First-principles data

Crystal & Symmetry & Case & Method & Density of states within about 0.4 eV of the Fermi energy [states/eV per atom] & DOS spin polarization near E$_{F}$ [%] & Largest atomic spin magnetic moment [Bohr magnetons] \\
\hline
Mo6Co7 & R-3m & -0.8% biaxial strain in the (0001) plane & WC & 1.159 & -4.35 & 0.871 \\